Calculations on the reaction In-O-H* + ZrCl4 → In-O-ZrCl3* + HCl (next cycle's ligand exchange; following O-H* + InMe3 → O-InMe2* + CH4 and then O-InMe2* + H2O → O-InMe(OH)* + CH4 and then O-InMe(OH)* + H2O → O-In(OH)2* + CH4; the grafted In is bonded to one O and one OH of the surface) on (101)-oriented alpha-cristobalite SiO2 with a silanol number of 4.9 OH/nm2 (all single silanols) (1.63 nm² cell) with r2SCAN+rVV10 (remark: the starting surface has a lower form) yield a position of the slab's highest filled level on the vacuum scale following the reaction and release of any volatile product of -7.91 eV, a vacuum-referenced LUMO level of the slab after the step and desorption of any gaseous product of -3.57 eV and a Δμ⊥ per cell after the step vs. the surface before it (positive outward, any gas product removed) of -0.80 e Å. Calculations on the reaction O-H* + O-Ta(NtBu)(NEt2)2* → (O)2Ta(NtBu)(NEt2)* + HNEt2 (later ligand exchange; following O-H* + Ta(NtBu)(NEt2)3 → O-Ta(NtBu)(NEt2)2* + HNEt2; the grafted Ta is bonded to two O and one OH of the surface) on hydroxylated monoclinic HfO2(001), with 7.6 bridging OH per nm² (1.06 nm² cell) with r2SCAN+rVV10 yield a position of the slab's highest filled level on the vacuum scale following the reaction and release of any volatile product of -5.21 eV, a vacuum-referenced LUMO level of the slab after the step and desorption of any gaseous product of -2.16 eV and a Δμ⊥ per cell after the step vs. the surface before it (positive outward, any gas product removed) of -0.12 e Å. With r2SCAN+rVV10, we obtain for the reaction N-H* + N-Zr(C5H5)(NMe2)2* → (N)2Zr(C5H5)(NMe2)* + HNMe2 (later ligand exchange; following N-H* + ZrCp(NMe2)3 → N-Zr(C5H5)(NMe2)2* + HNMe2; the grafted Zr is bonded to one NH of the surface) on β-Si3N4(0001) with NH2 at 6.0 × 10¹⁴ cm⁻² and NH at 6.0 × 10¹⁴ cm⁻² (1.50 nm² cell) (remark: may be largely strain) a position of the slab's highest filled level on the vacuum scale following the reaction and release of any volatile product of -4.54 eV, a vacuum-referenced LUMO level of the slab after the step and desorption of any gaseous product of -0.86 eV and a Δμ⊥ per cell after the step vs. the surface before it (positive outward, any gas product removed) of -0.16 e Å. Calculations on the etch step (*Ge)3GeH + Cl2(g) → (*Ge)2GeHCl + *GeCl (Cl2 breaking the Ge-Ge back bond) on H-covered Ge(111) with one adatom bound to each topmost Ge (1.25 nm² cell) with r2SCAN+rVV10 (remark: its k-points omit Γ, so the gap may be too wide) yield a position of the slab's highest filled level prior to reaction, with the vacuum level set to zero of -4.69 eV and an energy of the lowest unoccupied state of the initial slab, referenced to vacuum of -3.21 eV.